DFT results

DFT-HSE06 gives BiLaRb₂Te₂S₂ (P2/m) (remark: doubtful: the cell and its end members may not have kept one structure) a formation energy referenced to the P2/m phases of Rb₂LaBiTe₄ and Rb₂LaBiS₄ of 36.86 meV atom⁻¹.